orthorhombic CsPbBr3 (Pnma), -1.2% uniaxial strain along [100]
functional: GGA-PBEsol
lowest Γ-point phonon frequency excluding acoustic modes (imaginary reported as negative): 18.90 1/cm
average electronic part of the relative permittivity: 4.106
long-wavelength index of refraction (isotropic average): 2.026

CaAg₄Sb₂ (R3̄m, rhombohedral)
functional: PET-OMAD-S (machine-learned potential)
lowest Γ-point phonon frequency excluding acoustic modes (imaginary reported as negative): 50.34 1/cm

Ti₃Mo₂Pt (P4/mmm, tetragonal), at 4 GPa
functional: HISS
lowest Γ-point phonon frequency excluding acoustic modes (imaginary reported as negative): 47.33 1/cm

Ti₄S₅ (I4/m, tetragonal)
functional: MACE-MPA-0 (machine-learned potential)
lowest Γ-point phonon frequency excluding acoustic modes (imaginary reported as negative): -51.94 1/cm

potassium diiodoaurate (C2/m, monoclinic)
functional: GGA-PBEsol
lowest Γ-point phonon frequency excluding acoustic modes (imaginary reported as negative): 40.89 1/cm
average electronic part of the relative permittivity: 3.905
long-wavelength index of refraction (isotropic average): 1.976

Sc2InAlN4 (Pm), +2% uniaxial strain along [010]
functional: r²SCAN
lowest Γ-point phonon frequency excluding acoustic modes (imaginary reported as negative): 122.4 1/cm
average electronic part of the relative permittivity: 5.922
long-wavelength index of refraction (isotropic average): 2.434

Lu₄Ti₂MgZnN₂ (I4/mmm, tetragonal)
functional: r²SCAN
lowest Γ-point phonon frequency excluding acoustic modes (imaginary reported as negative): -35.63 1/cm

VZrS₃Te (P3m1, trigonal)
functional: HSE06+D3(BJ)
lowest Γ-point phonon frequency excluding acoustic modes (imaginary reported as negative): 34.14 1/cm

A15 V3Ga (Pm-3n)
functional: HSE
lowest Γ-point phonon frequency excluding acoustic modes (imaginary reported as negative): -143.4 1/cm

BaCo₂Si₂ (I4/mmm, tetragonal)
functional: HSE
lowest Γ-point phonon frequency excluding acoustic modes (imaginary reported as negative): 112.7 1/cm

Zr2MoC2N (P-3m1)
functional: GGA-PBEsol
lowest Γ-point phonon frequency excluding acoustic modes (imaginary reported as negative): 145.1 1/cm

TiFeCoSi (F-43m)
functional: r²SCAN
lowest Γ-point phonon frequency excluding acoustic modes (imaginary reported as negative): 256.1 1/cm